Computed values

SrAgSi (I-4m2), neutral Si_Ag, supercell of 30 atoms | r2SCAN | DOS near EF (about ±0.4 eV) 0.463 states/eV per atom